Q: What does HSE06 give for Cu$_2$HgSiTe$_2$Se$_2$ (No. 5)?
A: The ΔE$_f$ is -0.32 eV atom⁻¹.

Task: estimate the r²SCAN result for MgW$_{15}$Rh$_{48}$ (No. 42).
Answer: K$_0$ 304 GPa

Task: estimate the r²SCAN result for Sc$_4$NiCd$_3$ (No. 123).
Answer: average volume per atom 20.2 A^3/atom

Q: What does r2SCAN+rVV10 give for Tl2Zn3F8 (R-3m)?
A: The ΔE$_f$ is -2.37 eV atom⁻¹.

Task: estimate the r2SCAN+rVV10 result for the (11$\bar{2}$2) surface of Y$_5$Ge$_3$N (No. 193).
Answer: γ$_{surf}$ 1.35 J m-2

Q: What does HSE06 give for Sc2TeS2 (Immm)?
A: The computed band gap E$_g$ is 1.65 eV.

Q: What does r2SCAN+rVV10 give for Ca2PO3N (Pnma)?
A: The average volume per atom is 12.2 A^3/atom.

Task: estimate the r²SCAN result for the (111) surface of Ba$_5$Ga$_6$O$_{14}$ (No. 36).
Answer: γ$_{surf}$ 0.75 J m-2

Task: estimate the r2SCAN+U result for Zn$_2$FeInTi$_2$(PO$_4$)$_6$ (No. 146).
Answer: ΔE$_f$ -2.48 eV atom⁻¹

Q: What does r²SCAN give for Sc$_3$MgPt$_2$ (No. 227)?
A: The ΔE$_f$ is -0.95 eV atom⁻¹.

Q: What does r²SCAN give for the (10$\bar{1}$) surface of Rb$_6$AlSb$_3$ (No. 11)?
A: The ΔE$_{ads}$ of undissociated CH$_4$ at the r²SCAN level is -0.10 eV.

Task: estimate the HSEsol result for Hg$_3$In$_2$Se$_6$ (No. 5).
Answer: computed minimum direct band gap 0.94 eV, D$_{calc}$ 7.04 g cm⁻³ and ΔE vs. competing phases 2 meV atom⁻¹

Task: estimate the r²SCAN result for the (210) surface of Fe$_6$NiGaN$_2$ (No. 225).
Answer: γ$_{surf}$ 1.62 J m-2

Task: estimate the HSE06 result for CsIn$_5$S$_8$ (No. 12).
Answer: computed band gap E$_g$ 2.37 eV

Q: What does r²SCAN give for GdMgCu$_4$ (No. 216)?
A: The ΔE$_f$ is -0.20 eV atom⁻¹.

Q: What does r²SCAN give for the (11$\bar{2}$1) surface of Ti$_9$O$_2$N$_4$ (No. 165)?
A: The γ$_{surf}$ is 2.47 J m-2.